DFT results

HSE run on AlGaIn5P7 (space group No. 160) finished: calculated largest energy gap near the Fermi level = 1.458 eV, calculated energy separation between the highest filled and lowest empty states = 1.458 eV
HSE run on AlInSc2N4 (space group No. 160), C(N) defect (next to 3 Al and 3 In), sublattice concentration 1/16 (remark: doubtful: a missing or small moment may come from starting with too little spin, or none) finished: calculated largest energy gap near the Fermi level = 1.564 eV, total spin moment per cell = 0.000 Bohr magnetons, largest atomic spin magnetic moment = 0.000 Bohr magnetons